## InGaZnO₄ (amorphous), O atom (neighbours Ga at 1.81 Å (which has 4 O), In at 2.06 Å (4 O), In at 2.15 Å (6 O); 3.75 Å from the defect) at interstitial H (charge -1; as H on metal; nearest metals In at 1.9 Å, In at 2.2 Å, Ga at 2.6 Å, Ga at 2.6 Å and Zn at 2.8 Å)
r²SCAN results
remark: not checked against measurements; a learned potential made the glass; usually not the lowest form at this charge; without the cell's charged background, about 0.2 eV higher per unit of positive charge; with the core hole its sign may differ
initial-state O 1s binding-energy shift (relative to its element's mean in the defect-free film): -0.29 eV
initial-state O 1s binding-energy shift (relative to the same atom without the defect): -0.41 eV

## silica (P3₁21), α-quartz structure, in biaxial tension in (11-20), equal strains in the plane, free along its normal
r²SCAN results
remark: past the first instability in r2SCAN
strain normal to the plane (at 26% biaxial strain): -19.9 %
strain normal to the plane (at 26.5% biaxial strain): -20.2 %